DFT results

## VW2N3 (space group R32), R32 order with 42% unlike pairs
PET-OMAD-S (machine-learned potential) results
energy relative to the R32 order with 67% unlike pairs: 10.56 meV/atom